Simulation summary

formula	symmetry	method	remark	total magnetic moment per atom [μ_B/atom]
rhombohedral CrTiO$_{3}$	R$\bar{3}$, #148	r²SCAN	the magnetic order is undecided	0.0
trigonal Nb$_{3}$PoBr$_{3}$Cl$_{4}$	P3m1, #156	r2SCAN+rVV10	-	0.0